Calculated properties

PBEsol on rescaled r2SCAN geometries gives cleavage through a sheet of Nb on Cu sites in the (111) plane of Cu [Fm-3m] (4.52 Nb per nm² or 1 per 4 primitive cells of the plane, neutral cell, cut between atomic planes 2.06 Å apart) (remark: not checked against measurements; may be of another magnetic state) a relaxed work of separation (both faces together) of 3.25 J/m².
r2SCAN+rVV10 on r2SCAN geometries predicts that cleavage along the (0001) plane of SiO2 [P3121] (α-quartz structure, cut between atomic planes 0.54 Å apart, with O outermost on both sides, reconstructed in a cell of 4.91 × 8.51 Å) (remark: not checked against measurements; may depend on the slab's thickness; the slab may have begun to change phase, so it may depend on the thickness) has a relaxed work of separation (both faces together, for the lowest structure found in r2SCAN) of 1.381 J/m².
r2SCAN on rescaled PBEsol geometries gives brittle cleavage along a (0001) sheet of Li solutes occupying Co lattice sites in Co [P63/mmc] (Li coverage 4.78 atoms nm⁻² or 1 per 4 primitive 1×1 cells, no net cell charge, cleavage through a 1.98 Å interlayer gap) (remark: not checked against measurements) a relaxed work of separation (both faces together) of 3.70 J/m².
PBEsol on rescaled r2SCAN geometries predicts that brittle cleavage along a (111) sheet of Pb solutes occupying Al lattice sites in Al [Fm-3m] (Pb coverage 3.63 atoms nm⁻² or 1 per 4 primitive 1×1 cells, no net cell charge, cleavage through a 2.30 Å interlayer gap) (remark: not checked against measurements) has a relaxed work of separation (both faces together) of 1.002 J/m².
r2SCAN+rVV10 on rescaled PBEsol geometries gives brittle cleavage along a (110) sheet of Sb solutes occupying Fe lattice sites in Fe [Im-3m] (Sb coverage 4.55 atoms nm⁻² or 1 per 4 primitive 1×1 cells, no net cell charge, cleavage through a 1.97 Å interlayer gap) (remark: not checked against measurements) a relaxed work of separation (both faces together) of 4.13 J/m².
DFT (r2SCAN) predicts that cleavage along the (11-22) plane of TaN [P-6m2] (structure type WC, layer spacing d = 1.03 Å at the cleavage plane, two Ta–N-terminated surfaces) (remark: not checked against measurements) has a relaxed work of separation (both faces together, in the 1×1 cell) of 6.75 J/m², a rigid work of separation (both faces together, unrelaxed) of 7.53 J/m², a peak traction (in rigid separation) of 60.0 GPa, an opening at the peak traction of 0.51 Å and a rigid work of separation per broken bond of 1.64 eV.
RPBE on rescaled r2SCAN geometries predicts that cleavage along the (0001) plane of ZrB2 [P6/mmm] (isostructural with AlB2, split between atomic planes initially 1.78 Å apart, exposing Zr on one face and B on the opposite face) (remark: not checked against measurements) has a relaxed work of separation (both faces together, in the 1×1 cell) of 7.35 J/m², a rigid work of separation (both faces together, unrelaxed) of 7.53 J/m² and a peak traction (in rigid separation, estimated at r2SCAN's peak opening) of 44.2 GPa.
DFT (r2SCAN) gives cleavage along the (111) plane of AlTi [P4/mmm] (L1_0 structure, cleaved at an interlayer spacing of 2.31 Å, mixed Ti-Al termination on both surfaces) (remark: not checked against measurements; r2SCAN probably overstates the clean faces' magnetism) a relaxed work of separation (both faces together, in the 1×1 cell) of 3.40 J/m², a rigid work of separation (both faces together, unrelaxed) of 3.52 J/m², a peak traction (in rigid separation) of 23.7 GPa, an opening at the peak traction of 0.65 Å and a rigid work of separation per broken bond of 0.51 eV.
DFT (r2SCAN) gives cleavage fracture along a (100) sheet of H_i defects in Mo [Im-3m] (hydrogen sheet concentration 10.07/nm², equivalent to 1 in each primitive planar cell, neutral supercell, split at an interlayer distance of 1.58 Å) (remark: not checked against measurements; may depend on the slab's thickness; r2SCAN probably overstates the clean faces' magnetism) a relaxed work of separation (both faces together) of 4.98 J/m².
RPBE on rescaled r2SCAN geometries predicts that cleavage on the (100) plane of RuAl [Pm-3m] (cut between atomic planes 1.49 Å apart, with Ru outermost on one side and Al on the other, reconstructed in a cell of 4.22 × 4.22 Å) (remark: not checked against measurements; may be of another magnetic state) has a relaxed work of separation (both faces together, for the lowest structure found in r2SCAN) of 4.84 J/m².
PBEsol on rescaled r2SCAN geometries predicts that cleavage on the (111) plane of NiAl [Pm-3m] (with a stepped cut in a cell of 4.05 × 7.01 Å) (remark: not checked against measurements) has a relaxed work of separation (both faces together, for the lowest structure found in r2SCAN) of 4.33 J/m².
DFT (PBEsol) gives the C54 TiSi2(001) / about 10 Å of melt-quenched TaN / C54 TiSi2(001) junction (the lowest in energy of 3 small samples, listed from the bottom up, close-packed rows parallel, with a the shortest axis and c the longest) (remark: the same calculation in r2SCAN missed its lab check; a learned potential made the glass; the parted faces rebuild) a relaxed work of separation (at the weakest rigid cut) of 3.32 J/m².
DFT (r2SCAN) gives cleavage along the (100) plane of TiBaO3 [P4mm] (tetragonal perovskite structure, cut between atomic planes 1.99 Å apart, with Ti and O outermost on one side and Ba and O on the other) (remark: not checked against measurements; in r2SCAN the structure is unstable, or nearly so, even before it's strained; may depend on the slab's thickness) a relaxed work of separation (both faces together, in the 1×1 cell) of 2.24 J/m², a rigid work of separation (both faces together, unrelaxed) of 2.55 J/m² and a rigid work of separation per broken bond of 0.65 eV.
r2SCAN+rVV10 on r2SCAN geometries predicts that cleavage along the (110) plane of AlFe [Pm-3m] (interlayer spacing 2.01 Å at the cut, mixed Fe/Al termination on both faces) (remark: not checked against measurements) has a relaxed work of separation (both faces together, in the 1×1 cell) of 5.32 J/m², a rigid work of separation (both faces together, unrelaxed) of 5.80 J/m² and a peak traction (in rigid separation, estimated at r2SCAN's peak opening) of 39.3 GPa.
HSE06 on r2SCAN geometries gives cleavage along the (110) plane of InP [F-43m] (interlayer spacing 2.09 Å at the cut, mixed In/P termination on both faces) (remark: not checked against measurements) a relaxed work of separation (both faces together, in the 1×1 cell) of 1.363 J/m².
PBEsol on rescaled r2SCAN geometries predicts that cleavage on the (010) plane of NiSi [Pnma] (MnP-type structure, axes b < a < c, cut between atomic planes 1.67 Å apart, with Ni and Si outermost on both sides) (remark: not checked against measurements) has a relaxed work of separation (both faces together, in the 1×1 cell) of 4.33 J/m², a rigid work of separation (both faces together, unrelaxed) of 4.48 J/m² and a peak traction (in rigid separation, estimated at r2SCAN's peak opening) of 32.1 GPa.
DFT (r2SCAN) gives cleavage along the (0001) plane of SiC [P63mc] (4H, interlayer spacing 1.89 Å at the cut, complementary Si- and C-terminated faces) (remark: not checked against measurements; may depend on the slab's thickness) a relaxed work of separation (both faces together, in the 1×1 cell) of 6.99 J/m², a rigid work of separation (both faces together, unrelaxed) of 7.50 J/m² and a rigid work of separation per broken bond of 3.84 eV.
HSE06 on r2SCAN geometries gives cleavage along the (0001) plane of Al2O3 [R-3c] (corundum lattice, split between atomic layers spaced by 0.48 Å, exposing aluminum on each side) (remark: not checked against measurements) a relaxed work of separation (both faces together, in the 1×1 cell) of 3.46 J/m².
PBEsol on rescaled r2SCAN geometries gives cleavage along the (0001) plane of Ti [P63/mmc] (cleaved between atomic layers spaced 2.32 Å apart) (remark: not checked against measurements; may be of another magnetic state; in r2SCAN the structure is unstable, or nearly so, even before it's strained) a relaxed work of separation (both faces together, in the 1×1 cell) of 4.36 J/m², a rigid work of separation (both faces together, unrelaxed) of 4.55 J/m² and a peak traction (in rigid separation, estimated at r2SCAN's peak opening) of 23.2 GPa.
DFT (r2SCAN) predicts that cleavage on the (11-20) plane of WC [P-6m2] (WC-type structure, cut between atomic planes 1.46 Å apart, with W and C outermost on both sides) (remark: not checked against measurements; r2SCAN probably overstates the clean faces' magnetism) has a relaxed work of separation (both faces together, in the 1×1 cell) of 8.08 J/m², a rigid work of separation (both faces together, unrelaxed) of 9.20 J/m², a peak traction (in rigid separation) of 70.8 GPa, an opening at the peak traction of 0.55 Å and a rigid work of separation per broken bond of 2.05 eV.
HSE06 on r2SCAN geometries predicts that cleavage along the (110) plane of PbS [Fm-3m] (interlayer spacing 2.11 Å at the cut, mixed Pb/S termination on both faces) (remark: not checked against measurements; may depend on the slab's thickness) has a relaxed work of separation (both faces together, in the 1×1 cell) of 0.653 J/m².
RPBE on rescaled r2SCAN geometries gives cleavage along the (100) plane of Rh [Fm-3m] (cleaved between atomic layers spaced 1.90 Å apart) (remark: not checked against measurements) a relaxed work of separation (both faces together, in the 1×1 cell) of 4.30 J/m², a rigid work of separation (both faces together, unrelaxed) of 4.41 J/m² and a peak traction (in rigid separation, estimated at r2SCAN's peak opening) of 31.1 GPa.
r2SCAN+rVV10 on r2SCAN geometries gives cleavage along the (111) plane of Ir [Fm-3m] (cleaved between atomic layers spaced 2.22 Å apart) (remark: not checked against measurements) a relaxed work of separation (both faces together, in the 1×1 cell) of 5.90 J/m², a rigid work of separation (both faces together, unrelaxed) of 6.00 J/m² and a peak traction (in rigid separation, estimated at r2SCAN's peak opening) of 45.4 GPa.
HSE06 on r2SCAN geometries gives cleavage on the (210) plane of Si [Fd-3m] (cut between atomic planes 0.61 Å apart) (remark: not checked against measurements) a relaxed work of separation (both faces together, in the 1×1 cell) of 3.44 J/m².